Computed values

formula & symmetry & case & theory & surface formation energy [J m-2] \\
\hline
triclinic Li4Sn3V5O16 & #1 & (011) slab & DFT (r2SCAN) & 0.84 \\
chalcopyrite zinc silicon diarsenide & - & (102) slab & DFT (r2SCAN) & 0.81 \\
monoclinic Y4Mg3Ir2 & #10 & (20-1) slab & DFT (r2SCAN) & 0.84 \\
orthorhombic BaAg4Te3 & #63 & (001) slab & r2SCAN+rVV10 & 0.47 \\
Sc3Pt2In3 & P-62m & (11-20) surface & DFT (r2SCAN) & 1.38 \\
monoclinic Tl4GeS4 & #9 & (10-1) slab & r2SCAN+rVV10 & 0.25 \\
Dy2MgTiO6 & P21/c & (10-1) surface & DFT (r2SCAN) & 1.59 \\
B2 ScAl & #221 & (111) slab & r2SCAN+rVV10 & 1.73 \\